Computed values

rev-vdW-DF2 gives TaSn₂S₃Se₃ (P3m1, no. 156) (remark: doubtful: it includes the strain energy of another functional's geometry) a formation enthalpy of -0.6 eV per atom.